DFT results

* amorphous Si3N4 with 4.3 NH2 and 4.3 NH per nm², bis(cyclopentadienyl)dihydridomolybdenum adsorbed on a full inhibitor layer of acetic acid (bound by AcOH + NH2* → C2H3O2* + NH3; 4.3 per nm²), 1.16 nm² cell: optB88-vdW//r2SCAN+rVV10 (remark: not checked against measurements; one patch of a glass that a learned potential made; the slab has a lower form) E_ads of the molecule (negative = bound) -1.03 eV
* clean Ru(0001), bis(ethylcyclopentadienyl)ruthenium adsorbed on a full inhibitor layer of hexanethiol (bound by HexSH → C6H13S* + ½ H2; 5.7 per nm²), less one molecule per cell,, lateral cell area: 1.57 nm²: transition-state theory on r2SCAN+rVV10 (remark: not checked against measurements; with estimated vibrations) log10 k_des (k_des in s⁻¹) for desorption of the intact molecule at 150 °C 11.9